SOGGA gives the (11-20) surface of RbMgSbBr6 [P312] (7.1 Å film) an ionization potential of 6.73 eV.

HSE06+D3 gives a 2D form of orthorhombic ZnTeMoO<sub>6</sub> [P2<sub>1</sub>2<sub>1</sub>2] (2L) a mean distance to the nearest neighbour of 1.832 Å, a height between the outermost atoms of 16.62 Å and a mean spacing of the layers of 9.034 Å.

DFT-HSE06 gives tetragonal MnAu<sub>4</sub>Ag(101) surface [P4/mmm] (film 9.4 angstroms in thickness) (remark: not the ground state; doubtful: it includes the strain energy of another functional's geometry) a surface energy of 1.14 J/m2.

DFT-HSE06 predicts that triclinic La<sub>3</sub>Ni<sub>3</sub>Au<sub>3</sub>Sn<sub>5</sub>Sb [P1] (near configuration) has a density of states within about 0.4 eV of the Fermi level of 0.326 states/eV per atom.

OFR2 predicts that Ge<sub>C</sub> (next to 3 Nb and 3 V) in rhombohedral V<sub>2</sub>NbTa<sub>2</sub>C<sub>5</sub> [R-3m] (1-in-20 replacement) (remark: doubtful: the cells may differ in a second way, such as a distortion that only some of them made, so their differences needn't come from the stated change) has a density of states within about 0.4 eV of the Fermi level of 0.371 states/eV per atom.

DFT-r2SCAN predicts that rhombohedral MgY<sub>3</sub>N(10-10) surface [R-3c] (film 5.9 angstroms in thickness) has a computed band gap of 0.00 eV.

DFT-PBEsol gives monoclinic CaRu<sub>2</sub>S<sub>4</sub>O<sub>2</sub> [C2] (remark: doubtful: the cell and its end members may not have kept one structure) an energy of mixing from CaRu2O6 and CaRu2S6 in the P-31m structure of 113.9 meV/atom.

DFT-HSE06 gives the (11-20) surface of Ti2InS [R3m] (10.0 Å film) a density of states within about 0.2 eV of the Fermi level of 0.402 states/eV per atom.